Calculated properties

At the r2SCAN ΔSCF on r2SCAN+rVV10 geometries level, a surface Si atom (bonded to 3 N, and to O of the adsorbate; 0.1 Å below the adsorbate-free surface's top heavy atom) beside reacted O3 (split into OH (with H from the slab, on Si), O (on Si) and O (on N)) on β-Si3N4(0001) with 6.0 Si-H and 6.0 NH per nm² (surface concentration Γ = 0.67 nm⁻²) (remark: its lab check passed, but had no case like this; other products may be lower) shows a Si 2p3/2 BE (vs. E_vac of the adsorbate-free surface, one-point calibration to experiment) of 106.11 eV, a Si 2p3/2 chemical shift referenced to the substrate's own Si 2p3/2 line of 0.48 eV, an initial-state contribution to the Si 2p3/2 core-level shift relative to the substrate peak of 0.28 eV and a core-hole screening contribution to the Si 2p3/2 BE shift relative to the substrate signal of 0.20 eV. At the HSE06 ΔSCF on r2SCAN+rVV10 geometries level, a surface Si atom (bonded to H, Si and 2 Ge; 0.5 Å below the adsorbate-free surface's top heavy atom) beside reacted AsH3 (split into AsH2 (on Si) and H (on Si)) on clean Si0.5Ge0.5(100)-p(2×2) with buckled dimers (surface concentration Γ = 0.82 nm⁻²) (remark: its lab check passed, but had no case like this; one random arrangement of the alloy; other products may be lower) shows a Si 2p3/2 BE (vs. E_vac of the adsorbate-free surface, one-point calibration to experiment) of 104.39 eV and a Si 2p3/2 chemical shift referenced to the substrate's own Si 2p3/2 line of 0.17 eV. According to HSE06 ΔSCF on r2SCAN+rVV10 geometries, a surface Si atom (bonded to 3 Si, and to Cl and Mo of the adsorbate; 0.4 Å below the adsorbate-free surface's top heavy atom) beside reacted MoCl5 (split into Cl3Mo (on Si) and 2 × Cl (on Si)) on pristine p(2×2)-reconstructed Si(100) with buckled dimers (surface concentration Γ = 0.85 nm⁻²) (remark: its lab check passed, but had no case like this; other products may be lower) has a Si 2p3/2 BE (vs. E_vac of the adsorbate-free surface, one-point calibration to experiment) of 105.00 eV and a Si 2p3/2 chemical shift referenced to the substrate's own Si 2p3/2 line of 0.70 eV. According to PBEsol ΔSCF on r2SCAN+rVV10 geometries, a Si atom (in ClH2Si; bonded to 2 H and Cl, and to O of the surface) of reacted SiH2Cl2 (split into ClH2Si (on O) and Cl (on Al)) on hydroxyl-covered α-Al2O3(1-102) bearing 4.1 bridging and 4.1 terminal OH per nm² (surface concentration Γ = 0.82 nm⁻²) (remark: its lab check passed, but had no case like this; other products may be lower) has a Si 2p3/2 BE (vs. E_vac of the adsorbate-free surface, one-point calibration to experiment) of 107.99 eV. At the PBEsol ΔSCF on r2SCAN+rVV10 geometries level, a Si atom (bonded to 4 O) of intact adsorbed Si(OEt)4 on clean Cu(111) (surface concentration Γ = 0.67 nm⁻²) (remark: its lab check passed, but had no case like this) shows a Si 2p3/2 core-level binding energy (CLBE, Fermi-level reference, aligned to one measured peak) of 102.74 eV. According to r2SCAN ΔSCF on r2SCAN+rVV10 geometries, a surface Si atom (bonded to 2 Si and 4 Ti, and to S of the adsorbate; level with the adsorbate-free surface's top heavy atom) beside intact adsorbed SO2 on bare C54-TiSi2(001) (coverage 0.64 per nm²) (remark: its lab check passed, but had no case like this; the thin slab distorts; the surface is metastable, as it has a lower form; at best metastable, as a reacted form is lower) has a Si 2p3/2 core-level binding energy (CLBE, Fermi-level reference, aligned to one measured peak) of 99.39 eV, a Si 2p3/2 chemical shift referenced to the substrate's own Si 2p3/2 line of 0.42 eV, an initial-state contribution to the Si 2p3/2 core-level shift relative to the substrate peak of 0.42 eV and a core-hole screening contribution to the Si 2p3/2 BE shift relative to the substrate signal of 0.00 eV. At the r2SCAN ΔSCF on r2SCAN+rVV10 geometries level, a Si atom (bonded to 4 H, and to O and Hf of the surface) of intact adsorbed SiH4 on bare monoclinic-phase HfO2 (001) substrate (surface concentration Γ = 0.95 nm⁻²) (remark: its lab check passed, but had no case like this; the surface is metastable, as it has a lower form; at best metastable, as a reacted form is lower; a bond of the surface opens) shows a Si 2p3/2 BE (vs. E_vac of the adsorbate-free surface, one-point calibration to experiment) of 107.28 eV.